3C-SiC (space group F4̄3m, No. 216), Al-on-C substitution, charge +1, 2 unpaired electrons, no free-carrier scattering by r2SCAN + T-matrix and Boltzmann transport (remark: this method missed its lab check on dopants that give free carriers; the defect's scattering is probably a little low; leaves out scattering by the defect's spin or reorientation; may not be converged in the phonon mesh; rough, as it's largely extrapolated to long waves; rough, as its electronic state depends on the k-points) → phonon heat conductivity for 1 × 10²¹ defects per cubic centimeter at room temperature 71.5 W/m·K
zinc-blende GaAs (space group F-43m), F on As's site, charge +2, F relaxed off the site, no free-carrier scattering, 1e20 defects/cm³ by r2SCAN + T-matrix and Boltzmann transport (remark: this method missed its lab check on dopants that give free carriers; the defect's scattering is probably a little low) → κL (300 K, defect IFC perturbation only) 17.0 W/m·K